Calculated properties

* (0001)-oriented β-Si3N4 with surface concentrations of 6.0 × 10¹⁴ NH2/cm² and 6.0 × 10¹⁴ NH/cm², N atom (in C4H12NSi; bonded to 2 C and Si; accepting an H bond from N) of the adsorbed product of the step N-H* + SiMe2(NMe2)2 → N-SiMe2(NMe2)* + HNMe2, coverage = 0.67/nm2: r2SCAN ΔSCF on r2SCAN+rVV10 geometries (remark: its lab check passed, but had no case like this; the product may have lower forms) core-level N 1s binding energy (from the vacuum level of the adsorbate-free surface, calibrated to one measured line) 402.69 eV, core-level N 1s binding-energy shift (relative to the substrate's own line) 2.27 eV, initial-state part of the N 1s shift (relative to the substrate's own line) 1.45 eV, final-state (screening) part of the N 1s shift (relative to the substrate's own line) 0.82 eV
* α-cristobalite SiO2(101) with 4.9 single silanols per nm², N atom (in C6H19GaHfN3O2; bonded to 2 C and Hf; one of 3 alike) of the adsorbed product of the step Ga-O-H* + Hf(NMe2)4 → Ga-O-Hf(NMe2)3* + HNMe2 (earlier: GaMe3 binds at O-H and loses Me as CH4, then H2O replaces the grafted group's Me with OH, releasing CH4 (twice)), coverage 0.61 per nm²: PBEsol ΔSCF on r2SCAN+rVV10 geometries (remark: its lab check passed, but had no case like this; the product may have lower forms) core-level N 1s binding energy (from the vacuum level of the adsorbate-free surface, calibrated to one measured line) 403.45 eV
* am-HfO2 with a surface OH concentration of 6.7 per nm², N atom (bonded to 2 C and Hf, and to Hf of the surface) of intact adsorbed Hf(NMe2)4, coverage = 0.84/nm2: r2SCAN ΔSCF on r2SCAN+rVV10 geometries (remark: its lab check passed, but had no case like this; one small patch, and a learned potential made the glass; at best metastable, as a reacted form is lower; a bond of the surface opens) core-level N 1s binding energy (from the vacuum level of the adsorbate-free surface, calibrated to one measured line) 402.87 eV
* (0001) face of ruthenium with 25% of its hcp hollows filled by oxygen in a 2×2 superstructure, N atom (in H4NSi3; bonded to 3 Si, and to 2 Ru of the surface) of reacted trisilylamine (split into H4NSi3 (on O and Ru) and 5 × H (on Ru)), coverage = 0.99/nm2: RPBE ΔSCF on r2SCAN+rVV10 geometries (remark: its lab check passed, but had no case like this; other products may be lower) core-level N 1s binding energy (from the Fermi level, calibrated to one measured line) 397.37 eV